Hf3Zr2O10 (space group I4/mmm); DFT (r2SCAN); conduction-band effective mass: 1.05 m_e
rutile TaO2 (space group P42/mnm); DFT (PBEsol); crystal density: 10.10 g/cm^3; mean NN distance: 2.007 angstrom; lattice parameter along the a axis: 4.958 angstrom; c lattice constant: 2.850 angstrom; ⟨d⟩ from the Ta site to its 6 NNs: 2.048 angstrom [experiment: density = 10 g/cm³ (tetragonal, 298 K), a = 4.709, c = 3.065 Å (tetragonal)]
SrNiOS (space group Pmmm); revPBE (remark: doubtful); net magnetic moment μ: 0.30 Bohr magnetons per atom
NbWS4 (space group P-6m2), +1% biaxial strain in the (0001) plane; LDA+SOC; calculated E_gap: 0.00 eV
Cs3AuSe (space group P63/mmc), keeping the Cs3AuS lattice; DFT (PBEsol); mh* (harmonic average over directions): 1.928 m_e
In2GaAs3 (space group Imm2); MACE-MPA-0 (machine-learned potential); formation energy: -0.27 eV/atom
GaAlSb2 (space group Cm), +1.6% axial strain in the [001] direction; r²SCAN+rVV10; conduction-band effective mass: 0.12 m_e
FeCl2 (space group C2/m); DFT (PBEsol) (remark: not the ground state); largest on-site spin moment: 3.353 μ_B [experiment: FeCl2 (CdCl2 type, R-3m): ordered moment = 4.5 μB (for Fe, extrapolated to 0 K)]
SnGe5 (space group C2/m), -0.5% biaxial strain in the (001) plane; GFN1-xTB (tight binding); E(ε) − E(0): 0.437 meV atom⁻¹; avg. in-plane stress (+ = tension): -0.555 GPa
TmLa (space group P-6m2); DFT (PBE); density of electronic states g(E) within roughly 0.2 eV on either side of the Fermi level: 4.574 states/eV per atom; avg. Fermi velocity vF: 0.885 10⁵ m/s; spin polarisation near the Fermi level: -70.06 %; largest on-site spin moment: 1.255 μ_B
W2Mo2Te5SSe2 (space group Cm), -1.2% (100) biaxial strain; rVV10; calculated Eg^dir: 0.845 eV
Zn2PCl (space group P3m1); DFT-LDA; V/N: 20.9 Å³ per atom
Ru4Cu3Al3 (space group C2/m), +3% biaxial strain in the (001) plane; DFT-LDA; calculated E_gap: 0.00 eV
Co2PtNiSi4 (space group Pm); DFT (r2SCAN); formation energy: -0.53 eV/atom
Si5C3Ge2 (space group Cm), +3.6% strain along the [001] axis, no transverse cell relaxation; GFN1-xTB (tight binding) (remark: doubtful: this method may have relaxed the cell to another structure than the given one); density of electronic states g(E) within roughly 0.2 eV on either side of the Fermi level: 0.260 states/eV per atom; E(ε) − E(0): 10.65 meV atom⁻¹; σ (uniaxial, tension positive): 6.088 GPa
In2GaSe2S, free-standing 2D crystal; HSE06@PBE; electron affinity (EA): 4.09 eV
In3GaSbAs3 (space group R3m); PET-OMat-S (machine-learned potential); formation energy: -0.22 eV/atom
tetragonal Ruddlesden-Popper Sr3Hf2O7, -1.6% (001) biaxial strain; MACE-MPA-0+D3(BJ) (machine-learned potential); V/N: 14.4 Å³ per atom
ZnCl2, sheet, +2% biaxial strain in its plane; revPBE+D3(BJ) (remark: without LO-TO splitting); ω_max(Γ): 266 cm^-1
NiCu (space group I41/amd); MACE-MPA-0 (machine-learned potential); V/N: 11.4 Å³ per atom
GaAl4P5 (space group R3m); DFT (PBEsol); mh* (harmonic average over directions): 0.316 m_e
Au2AgIn3Sn6 (space group Cm); DFT (PBE); V/N: 25.8 Å³ per atom
Mg2OsH6 (space group Fm-3m); PET-OMat-S (machine-learned potential); V/N: 8.3 Å³ per atom
HfMoFe2Sb2 (space group R3m), +0.5% (0001) biaxial strain; DFT (PBEsol); E(ε) − E(0): 0.659 meV atom⁻¹; avg. in-plane stress (+ = tension): 1.360 GPa